α-quartz SiO2 [No. 154], S_O–S_O pair, lowest-energy configuration for each charge state; HSE06 hybrid DFT (remark: not checked against measurements); V_rel (q = +1, E_F = VBM) 26.5 Å^3; relaxation volume in charge state +1 with the Fermi level at the conduction band minimum 43.3 Å^3
amorphous InGaZnO4 with 6.9 OH/nm², band of the In-O stretch of OH bonded to Ga and In (mixed with the Ga-O stretch of OH bonded to Ga and In; one mode per cell) at the reacting site before the step O-H* + O-AlMe2* → (O)2AlMe* + CH4 (earlier: AlMe3 monomer binds at O-H and loses Me as CH4), 1.2 nm² surface cell; DFT (PBEsol) (remark: such values missed their lab check in r2SCAN+rVV10; one small patch, and a learned potential made the glass; less sure, as it couples to atoms that were held); harmonic frequency ω 447 cm-1
2H-AlN, Ca_Al–B_Al pair, charge 0, spin 1/2, about Cs symmetry, nucleus: Al with 4 N at 1.82 to 1.91 Å, 1.91 Å from the atom with the most spin, mean of 2 alike; PBEsol on HSE06 geometries; ²⁷Al quadrupolar coupling constant 4.88 MHz; Voronoi atomic spin population ρ 0.001 electrons
amorphous oxide with a metal composition of In:Ga:Zn = 2:1:3, Zn atom (bonded to 4 O; 3.94 Å from the defect) at an O vacancy (charge 0; the missing O was bonded to 2 In and 1 Zn; nearest metals In at 1.7 Å, In at 2.2 Å, Zn at 2.4 Å, In at 3.0 Å and In at 3.1 Å); LAK on r2SCAN geometries (remark: such values missed their lab check; a learned potential made the glass); nuclear quadrupole coupling constant C_Q of ⁶⁷Zn -13.8 MHz
bixbyite In2O3 [No. 206], O_i–Ga_In pair, charge +1, spin 1/2, on the In site with 6 O at a mean 2.19 Å, about C1 symmetry, nucleus: In with 6 O at 2.09 to 2.23 Å, 3.17 Å from the atom with the most spin; DD-PBE0 on HSE06 geometries (remark: the isotropic part lacks core polarization); A_iso(¹¹⁵In) -20.6 MHz; ¹¹⁵In dipolar hyperfine coupling T (A∥ = A_iso + 2T) 0.86 MHz
cyclo[C(CH3)CH2CH2CH2CH2] in the adsorbed state on the (210) facet of HfSi terminated by silicon (Miller indices for b < c < a); RPBE//rev-vdW-DF2 (remark: the same calculation in rev-vdW-DF2 missed its lab check); formation energy relative to CH4(g) and H2(g) 6.14 eV
initially unpassivated silver (111) surface with nitrogen adsorbed to an areal density of 1.2 atoms/nm², 0.86 nm² supercell; r2SCAN+rVV10 (remark: from a provisional projection); mean nitrogen–silver ICOHP for added nitrogen bound to 3 silver atoms in a face-centered cubic hollow site -2.75 eV; mean N–Ag bond index ICOBI at the fcc adsorption site (added N coordinated by 3 Ag) 0.44
polar orthorhombic (Pca21) HfO2 with Sr on 6.25% of the cation sites and Ta on 12.5% of the cation sites, stress-free, one quasi-random Hf26Ta4Sr2O64 cell, uniform polarization reversal with the polar and spacer layers swapping roles; r2SCAN+rVV10 (remark: not checked against measurements); activation barrier for ferroelectric switching 52.1 meV per formula unit; end-point energy difference of the switching path (final minus initial) at fixed dopant arrangement 4.2 meV per formula unit; spontaneous polarisation along c, taken as half the switched charge 50.6 μC/cm²
monoclinic HfO2, point defect Ni_i, spin magnetic moments of 1 and 0 μB in charge states -1 and -2, respectively; HSE06 hybrid DFT (remark: one charge is never the lowest (negative U); a lower electronic state was found; such values missed their lab check); Franck–Condon energy E_FC in final charge state -1, from the ground-state geometry of initial charge state -2 1.77 eV; Franck–Condon energy E_FC in final charge state -2, from the ground-state geometry of initial charge state -1 1.31 eV
amorphous gallium-zinc oxide (2:1 Ga:Zn), Ga atom (bonded to 4 O; 1.95 Å from the defect) at an O vacancy (charge +2; the missing O was bonded to 2 Ga and 1 Zn; nearest metals Ga at 2.0 Å, Ga at 2.4 Å, Zn at 2.9 Å, Ga at 3.0 Å and Zn at 3.7 Å); LAK on r2SCAN geometries (remark: such values missed their lab check; a learned potential made the glass; includes a lasting rearrangement of the glass); gallium-71 quadrupolar coupling C_Q -21.9 MHz
c-Si, Fe_i–Au_Si pair, lowest-energy configuration for each charge state; HSE06 hybrid DFT (remark: the spin is unsure); lowest principal elastic dipole moment at charge +1 and E_F = E_v (positive sign: defect expands the lattice) -0.1 eV; elastic dipole tensor, middle principal component, q = +1, E_F at VBM, positive if the defect expands the lattice 2.9 eV; elastic dipole tensor, max. principal value (q = +1, E_F at VBM, > 0 for expansion) 13.1 eV
N2 adsorbed on CH2CHCHCH2-precovered Ru(0001) with 2.0 CH2CHCHCH2 per nm², supercell area of 1.02 nm²; r2SCAN+rVV10//rev-vdW-DF2 (remark: the same calculation in rev-vdW-DF2 missed its lab check on clean surfaces); adsorption energy (negative values indicate binding) -0.90 eV; adsorption energy relative to that on the clean surface (positive = destabilized) -0.06 eV
ordered Ga0.875Al0.125As [No. 216], point defect Ir_Al, ordered phase of the alloy; HSE06 hybrid DFT (remark: a lower state may be missing); ZPL energy for electron capture by the +1 charge state 0.87 eV
hydroxylated rutile SnO2(110) with 4.7 terminal and 4.7 bridging OH groups per nm², reaction O-H* + SnCl2 → O-SnCl* + HCl (first ligand exchange), 1.29 nm² supercell; transition-state theory on r2SCAN+rVV10 (remark: this method missed its lab check on barriers; a lower path may exist; other bonds change too; sensitive to the slab's thickness; the products lie above the transition state); lg(k/s⁻¹), adsorbed state → TS, at 100 °C 1.8; lg(k/s⁻¹), adsorbed state → TS, at 200 °C 4.2; lg(k/s⁻¹), adsorbed state → TS, at 300 °C 5.7; lg(k/s⁻¹), adsorbed state → TS, at 400 °C 6.8
gaseous WO(OMe)2, name: dimethoxooxotungsten; ωB97M-V//ωB97X-D3(BJ); W 6s character of the added electron's orbital in the geometry-optimised anion 5 %
amorphous oxide with a metal composition of In:Ga:Zn = 2:1:2, O atom (bonded to 3 In and 1 Zn; 1.68 Å from the defect) at interstitial H (charge -1; as a hydroxyl; nearest metals In at 2.6 Å, Zn at 2.6 Å, Zn at 2.6 Å, In at 2.7 Å and In at 2.8 Å); r2SCAN meta-GGA (remark: not checked against measurements; a learned potential made the glass; it may ionize in a larger cell; metals trap two of the electrons, and in HSE06 such forms are almost never as stable as charge +1; without the cell's charged background, about 0.2 eV higher per unit of positive charge; with the core hole its sign may differ); initial-state contribution to the O 1s binding energy shift from the average over O atoms in the defect-free film 0.06 eV; initial-state contribution to the O 1s binding energy shift, referenced to the same atom with no defect present -0.03 eV
vacant O site with NH introduced, near the interface of amorphous HfO2 on amorphous In2O3, depth in a-HfO2 = 5.4 Å, relative to interface 1; r2SCAN meta-GGA (remark: one site in one model; a metastable level in HSE06; the passivant doesn't stay bonded at the defect; the defect moves or rebonds away from this site; a nearby site is lower; a lower state of another sort isn't counted; includes a wider rearrangement of the stack; the same calculation in HSE06 missed its lab check); Fermi level above the amorphous In2O3 VBM at which charge states +2 and +1 have equal formation energy 0.96 eV
adatom of Ni on the S face of free-standing Janus 2H-MoSSe monolayer; HSE06 hybrid DFT (remark: not checked against measurements); binding energy of the free neutral atom to the sheet (positive if bound) 1.95 eV
amorphous gallium-zinc oxide (1:1 Ga:Zn), O atom (bonded to 2 Ga and 1 Zn; 3.68 Å from the defect) at an O vacancy (charge 0; the missing O was bonded to 2 Ga and 1 Zn; nearest metals Ga at 1.7 Å, Zn at 1.9 Å, Ga at 2.9 Å, Ga at 3.0 Å and Ga at 3.6 Å); r2SCAN meta-GGA (remark: such values missed their lab check; a learned potential made the glass; includes a lasting rearrangement of the glass); ¹⁷O quadrupole coupling C_Q (eQV_zz/h) 5.83 MHz; quadrupole asymmetry parameter η 0.18
bare (111)-oriented copper surface, O atom (bonded to C and Ti; one of 2 alike) of intact adsorbed Ti(OMe)4, surface coverage 1.14 nm⁻²; PBEsol ΔSCF on r2SCAN+rVV10 geometries (remark: its lab check passed, but had no case like this; the hole is probably overscreened in this small cell; a charge-transfer final state, so the main line may lie higher); E_B(O 1s) (E_F = 0, calibrated to one experimental line) 531.74 eV
Mo(N(CH3)2)4 adsorbed on Mo(110) precovered with 5.7 CH3 per nm², supercell area of 1.75 nm²; RPBE//rev-vdW-DF2 (remark: the same calculation in rev-vdW-DF2 missed its lab check on clean surfaces; an adsorbed state may be short-lived); adsorption energy relative to that on the clean surface (positive = destabilized) 3.99 eV
ordered In0.5Ga0.5As, primary knock-on arsenic atom, CuAu-ordered zinc blende structure, bonded to 2 Ga and 2 In, 144-atom cell at 0 K, kicked along [1 -0.15 -0.7], 42° from pointing at a bonded neighbour, on a line that passes 1.1 Å from the As atom 4.2 Å ahead; r2SCAN molecular dynamics (remark: not checked against measurements; from the kinematics of one head-on collision with a free atom); E_min of Xe ions to transfer E_d (any surviving defect) 16.2 eV; minimum incident electron energy to transfer the threshold displacement energy (any surviving defect) 375 keV
B migration toward the Al/Co-terminated (110) face of CoAl from just beneath it, 1.5 B atoms/nm², from the lowest-energy site at a depth of 2.15–4.3 Å to the lowest-energy site within 2.15 Å below the surface; r2SCAN+rVV10 on rescaled rev-vdW-DF2 geometries (remark: not checked against measurements; the slab may have a lower magnetic state; a whole plane shifted sideways, so it may depend on the slab's size; not the effective barrier, as the route passes a lower minimum that would trap the atom); transition-state energy relative to the initial state, excluding zero-point energy 0.63 eV
amorphous indium-zinc oxide (1:3 In:Zn), O atom (neighbours Zn at 1.89 Å (which has 3 O), Zn at 1.91 Å (4 O), Zn at 1.92 Å (4 O); 2.89 Å from the defect) at an O vacancy holding one H (charge -1; as H on metal; the missing O was bonded to 1 In and 3 Zn; nearest metals Zn at 1.5 Å, Zn at 1.9 Å, In at 2.2 Å, Zn at 2.7 Å and Zn at 2.9 Å); r2SCAN meta-GGA (remark: not checked against measurements; a learned potential made the glass; it may ionize in a larger cell; metals trap two of the electrons, and in HSE06 such forms are almost never as stable as charge +1; without the cell's charged background, about 0.2 eV higher per unit of positive charge; with the core hole its sign may differ); initial-state contribution to the O 1s binding energy shift from the average over O atoms in the defect-free film -0.19 eV; initial-state contribution to the O 1s binding energy shift, referenced to the same atom with no defect present -0.47 eV
Ta4N5 [I4/m], C trapped at a vacancy of Ta, C next to 1 N, host N displaced off the lattice sites; r2SCAN meta-GGA (remark: not checked against measurements; a site further from the vacancy may bind it more); binding energy of interstitial carbon to the vacancy excluding ZPE (positive for attraction) -0.05 eV; ZPE-corrected binding energy of interstitial carbon to the vacancy (positive for attraction) -0.06 eV
amorphous oxide with a metal composition of In:Ga:Zn = 3:1:1, O atom (bonded to 2 In and 1 Ga; 2.80 Å from the defect) at an O vacancy holding one H (charge +1; as H on metal; the missing O was bonded to 3 In and 1 Zn; nearest metals In at 2.1 Å, In at 2.2 Å, Zn at 2.2 Å, In at 2.4 Å and Ga at 2.9 Å); r2SCAN meta-GGA (remark: not checked against measurements; a learned potential made the glass; without the cell's charged background, about 0.2 eV higher per unit of positive charge; with the core hole its sign may differ); initial-state contribution to the O 1s binding energy shift from the average over O atoms in the defect-free film 0.03 eV; initial-state contribution to the O 1s binding energy shift, referenced to the same atom with no defect present 0.15 eV
Hf0.5Zr0.5O2/SiO2/Si(001), O atom (bonded to 1 Si at 1.63 Å, 1 Hf at 2.07 Å and 1 Zr at 2.29 Å; 2.3 Å from the defect's centre; 0.3 Å into the amorphous SiO2 from the SiO2/Hf0.5Zr0.5O2 interface nearest the channel's lower face) at an O vacancy (charge 0; 0.1 Å into the amorphous SiO2 from the SiO2/Hf0.5Zr0.5O2 interface nearest the channel's lower face) in a stack; r2SCAN ΔSCF on HSE06 geometries (remark: atoms' shifts narrowly missed their lab check; one small model of the interface); O 1s core-level shift (CLS) referenced to the same atom in the defect-free cell 0.10 eV
monoclinic ZrO2:(N,Cl) (P21/c, N on 1.56% and Cl on 1.56% of anion sites), relaxed lattice, Zr32O62NCl simulation cell; r2SCAN+rVV10; mass per unit volume 5.835 g cm⁻³; effective frequency of the polar phonons 344 cm-1
phosphorus-doped oxide (PSG) with 1 P per 8 Si (Si32P4O74 cell), reaction P=O + HCl → P(Cl)-OH of one molecule with one P=O bond, site picked for a low transition state and a low product: 1.45 Å double bond, attacked P coordinated by 4 O, double-bond O coordinated by 1 P; PBE0-D3(BJ) on r2SCAN+rVV10 geometries (remark: the same calculation in r2SCAN+rVV10 missed its lab check on reaction energies; the glass is a bond-switching model); ΔE_rxn (vs. free molecule + empty glass, negative = favourable) 0.70 eV
reaction AlH(CH3)2* → Al(CH3)2* + H* on Al-terminated θ-CuAl2(001) precovered with 2.2 hfac per nm², 1.83 nm² cell, hfac: hexafluoroacetylacetonate; r2SCAN+rVV10//rev-vdW-DF2 (remark: the same calculation in rev-vdW-DF2 missed its lab check on clean surfaces' barriers; the layer rearranges into a lower form than its reference; the layer has a lower arrangement that the search missed; counts from the reactant's rearranged layer; the search may have missed a lower arrangement of the layer); reaction barrier measured from the adsorbed reactant 0.62 eV; E_a of the reverse step, with the products adsorbed apart as the reference 0.53 eV
α-Al2O3(0001) slab with a fluorinated surface holding 10.2 F per nm², reaction Al(CF3COO)* + 2 F* → Al vacancy + AlF2(CF3COO)(g) at a top Al atom (originally bonded to 3 F and 3 O), rebuilt surface, 1.37 nm² simulation cell; r2SCAN+rVV10 (remark: not checked against measurements; the surface has many rebuilt forms, and lower ones may exist); E_des of the etch product 5.55 eV
rutile GeO2 [No. 136], point defect Y_Ge, charge +1, spin 1, about C2v symmetry, nucleus: O with 2 Ge at 1.94 to 1.98 Å and 1 Y at 2.32 Å, with the most spin, mean of 2 alike; PBEsol on HSE06 geometries (remark: not a gapped ground state in this method); isotropic ¹⁷O hyperfine constant A_iso -9.20 MHz; ¹⁷O anisotropic HFCC A_aniso (A∥ = A_iso + 2A_aniso) -33.6 MHz; ¹⁷O nuclear quadrupole coupling e²Qq/h -3.64 MHz; Voronoi atomic spin population ρ 0.452 electrons